Calculated properties

ytterbium beryllium phosphide (YbBe<sub>2</sub>P<sub>2</sub>) (P-3m1), temperature: 300, grain: 50, mass of: Yb, mass: 40.0 by Boltzmann equation in PET-OMat, on a structure that the potential relaxed and DFT didn't, with Yb's mass set to 40 → average lattice thermal conductivity at 300 K for a grain size of 50 nm (BTE, machine-learning potential, atomic mass of one element changed) 11.70 W m⁻¹ K⁻¹
CdSnAs<sub>2</sub> (cadmium tin arsenide) (I-42d), temperature: 300, grain: 50, mass of: Sn, mass: 72.6 by Boltzmann equation in PET-MAD, on a structure that the potential relaxed and DFT didn't, with Sn's mass set to 72.6 → average lattice thermal conductivity at 300 K for a grain size of 50 nm (BTE, machine-learning potential, atomic mass of one element changed) 2.35 W m⁻¹ K⁻¹